Computed values

## Ga1 Pd1 Y2 (Amm2)
LDA results
density of states within about 0.2 eV of the Fermi energy: 0.850 states/eV per atom
Fermi velocity averaged over the Fermi surface: 2.664 10⁵ m/s